DFT results

[DD-r2SCAN] monoclinic gallium oxide, Be_Ga, on the Ga site with 4 O neighbours at a mean 1.84 Å, net spin 1 μB at charge 0 and 0 μB at charge -1 (remark: such values missed their lab check): vertical emission energy for radiative electron capture at charge state 0 = 1.76 eV, E_abs for electron photoemission to the conduction band from q = -1 (vertical) = 5.07 eV
[hybrid DFT (HSE06)] α-Al2O3 (R-3c), Co on Al's site, net spin 1 μB at charge +1 and 0 μB at charge 0 (remark: such energies were too low in their lab check): vertical emission energy for radiative electron capture at charge state +1 = 6.07 eV, E_abs for electron photoemission to the conduction band from q = 0 (vertical) = 7.87 eV, vertical transition energy for radiative hole capture, initial charge state 0 = 0.24 eV, vertical photoionization energy for hole emission from charge state +1 = 2.04 eV